Within PBEsol, N4 Nb1 Sc2 Ta1 (space group R3m) ((2,2) superlattice) is found to have a DOS within ~0.4 eV of EF of 0.103 states/eV per atom.
Within r²SCAN, Ga2 K2 O2 S1 Te1 (space group Pmm2) ((1,1) superlattice) (remark: doubtful: the k-mesh, or the interpolation on it, may be too coarse) is found to have a DOS within ~0.4 eV of EF of 0.144 states/eV per atom.
Within WC, Ge1 Si1 Ti1 Zr1 (space group Pmm2) ((2,2) superlattice) is found to have a DOS within ~0.4 eV of EF of 0.582 states/eV per atom.
Na1 S2 Ti1 (space group P-3m1) was studied in mBEEF, where its DOS within ~0.4 eV of EF equals 0.576 states/eV per atom.
Fe1 Ni1 Ta3 (space group Cmme) ((2,2) superlattice) was studied in r²SCAN, where its DOS within ~0.4 eV of EF equals 0.795 states/eV per atom, its spin polarization P close to the Fermi level equals -13.90 % and its maximum site-projected spin moment equals 2.363 μ_B.
Cu4 Ga2 Mn1 Zn1 (space group P4/mmm) was studied in HISS, where its DOS within ~0.4 eV of EF equals 0.198 states/eV per atom, its spin polarization P close to the Fermi level equals -5.47 % and its maximum site-projected spin moment equals 4.265 μ_B.
Al1 Ga1 Pt6 (space group Fm-3m) ((1,1) superlattice) was studied in PBEsol, where its DOS within ~0.4 eV of EF equals 0.576 states/eV per atom.
Within AM05, V1 W3 (space group Immm) is found to have a DOS within ~0.4 eV of EF of 0.463 states/eV per atom.